(Ge, Ce) co-doped monoclinic Hf0.5Zr0.5O2 (P21/c) with 6.25% Ge and 6.25% Ce on the cation sites, stress-free, one quasi-random Hf14Zr14Ge2Ce2O64 cell by r2SCAN+rVV10 → effective coordination number of Ce 6.5, average bond length lav of Ce 2.240 Å, effective coordination number of O 3.2, average bond length lav of O 2.114 Å